Simulation summary

Crystal  System  Functional  Remark  Quadrupole coupling C_Q of ⁷¹Ga [MHz]
a-InGaZnO$_4$ cooled at a rate of 3 × 10¹² K/s  Ga atom (bonded to 4 O at 1.80 to 1.89 Å), defect-free, quenched sample 4  HSE06 on r2SCAN geometries  such values missed their lab check; a learned potential made the glass  -20.1